Measurements on IrAs3 (Im-3) find a bulk modulus of 150 GPa (skutterudite). Calculations on iridium triarsenide (Im3̄) with HSE06+D3 yield a compression modulus of 166 GPa.
When SnS2 (P-3m1) is measured, the bulk modulus is 29 GPa (berndtite, single crystal, linear P-V fit to 5 GPa, static compression). Calculations on 2H-SnS2 (P-3m1) with HSEsol, Reuss's bound, as under hydrostatic pressure yield a compression modulus of 9 GPa.